crystal	system	method	remark	result
low-density non-crystalline InGaZnO₄ (mass density 5.53 g/cm³)	O atom (bonded to 1 In and 1 Ga at 1.80 to 2.00 Å), sample 6, generated by quenching, no defect introduced	LAK on r2SCAN geometries	such values missed their lab check; a learned potential made the glass	quadrupole coupling C_Q of ¹⁷O 4.46 MHz
amorphous SiO₂ film surface with an areal OH density of 4.1/nm²	reaction O-H* + RuCp2 → O-Ru(C5H5)* + CpH (RuCp2 = bis(cyclopentadienyl)ruthenium) at a full inhibitor layer of bis(dimethylamino)dimethylsilane (bound by SiMe2(NMe2)2 + H* → SiC4H12N* + C2H7N; 2.1 per nm²), less one molecule per cell,, surface cell area 1.45 nm²	rev-vdW-DF2//r2SCAN+rVV10	not checked against measurements; one patch of a glass that a learned potential made; the reference layer relaxed to a lower form; the slab has a lower form	transition-state energy (relative to the separated reactants) 1.71 eV; activation barrier (from the adsorbed state) 2.34 eV; shift of the transition-state energy by the inhibitor (inhibited less uninhibited surface, each at its best site) 1.07 eV; reaction energy (from the separated reactants to the adsorbed products) 0.91 eV; reaction energy (from the separated reactants to the separated products) 2.09 eV